According to r2SCAN+rVV10, AlH3(NMe3) adsorbed on Ru(0001), with a quarter layer of O in hcp hollows (2×2) (molecular adsorption, coverage 0.99 nm⁻²) (remark: at best metastable, as a reacted form is lower in r2SCAN+rVV10) has a net charge of the adsorbed species by Bader partitioning of 0.41 e and a ΔWF on adsorption of -1.15 eV.
According to rev-vdW-DF2, Mo(PF2)2(PF3) adsorbed on Mo(110) (remark: a ligand is bound by another atom than usual; some starts fell apart, so it may be short-lived) has a net charge of the adsorbed species by Bader analysis of -1.37 e, an adsorption-induced work function change at a coverage of one adsorbate per 1.75 nm² of 0.46 eV and a highest harmonic wavenumber of the adsorbate of 782 cm⁻¹.
At the r2SCAN+rVV10 level, (benzene)(1,3-cyclohexadiene)ruthenium adsorbed on dried amorphous SiO2, with strained, exposed Si and 1.4 free OH per nm² (molecular adsorption, coverage 0.69 nm⁻²) (remark: one small patch, and a learned potential made the glass; the surface is metastable, as it has a lower form) shows a net charge of the adsorbed species by Bader partitioning of 0.15 e and a vacuum level shift ΔE_vac due to adsorption of -2.04 eV.
At the r2SCAN+rVV10 level, benzotriazole adsorbed on bare α-Al2O3(0001) (molecular adsorption, coverage 0.73 nm⁻²) shows a net charge of the adsorbed species by Bader partitioning of -0.04 e and a vacuum level shift ΔE_vac due to adsorption of -0.38 eV.